Calculated properties

HSE06 on r2SCAN geometries gives a Ga atom (bonded to 4 O; 2.55 Å from the defect) at interstitial H (charge -1; as a hydroxyl; nearest metals Ga at 2.4 Å, In at 2.4 Å, Ga at 2.6 Å, Ga at 2.7 Å and Ga at 3.3 Å) in In-Ga-Zn oxide (amorphous, 1:4:1 metal atomic ratio) (remark: such values missed their lab check; a learned potential made the glass; metals trap two of the electrons, and in HSE06 such forms are almost never as stable as charge +1; includes a lasting rearrangement of the glass) a nuclear quadrupole coupling constant C_Q of ⁷¹Ga of -21.5 MHz.

transition-state theory on rev-vdW-DF2//r2SCAN+rVV10 predicts that the reaction O-H* + SiH3(NiPr2) → O-SiH3* + HNiPr2 (SiH3(NiPr2) = (diisopropylamino)silane) on a-SiO2 with an OH site density of 4.1 sites/nm² (1.45 nm² slab cell, gas phase at 10 Pa) (remark: this method missed its lab check on sticking probabilities; one patch of a glass that a learned potential made; the reference surface relaxed to a lower form; the slab has a lower form) has an Arrhenius activation energy of the reaction from the adsorbed state at 250 °C of 0.36 eV, a log10 of the first-order rate constant for reaction of the adsorbed species, in s⁻¹, at 250 °C of 9.1, a log10 of the backward rate constant (s⁻¹) at 250 °C of 8.6 and a log10 of the reactive sticking coefficient at 250 °C of -1.0.